Simulation summary

GeAsSe [Pnna, #52] was studied in r²SCAN+rVV10 with the gap of HSE06, with independent particles, where its maximum principal index of refraction at λ = 1550 nm equals 3.07. Ga2GeSe [I-42d, #122] (gap: own, wavelength: 1550, height: 310) was studied in r²SCAN with the gap of HSEsol, with independent particles, where its maximum principal index of refraction at λ = 1550 nm equals 3.51. argyrodite Ag8GeS6 was studied in r²SCAN with the gap of HSE06, with independent particles, where its maximum principal index of refraction at λ = 1550 nm equals 2.80. Within r²SCAN with the gap of HSE06, with independent particles, zinc-blende GeC [F-43m] is found to have a maximum principal index of refraction at λ = 1550 nm of 2.63. Within r²SCAN with the gap of HSE06, with independent particles, Ga2SiTe [I-42d, #122] is found to have a maximum principal index of refraction at λ = 1550 nm of 3.47. Within r²SCAN with the gap of HSE06, with independent particles, Hg2Cd2ZnTe5 [I-4m2] is found to have a maximum principal index of refraction at λ = 1550 nm of 3.29. Within r²SCAN+rVV10 with the gap of HSE06, with independent particles, SbSeS5 [P1] is found to have a maximum principal index of refraction at λ = 1550 nm of 2.62. Within r²SCAN with the gap of HSE06, with independent particles, SnZnCuAgSe4 [I-4, #82] is found to have a maximum principal index of refraction at λ = 1550 nm of 3.11.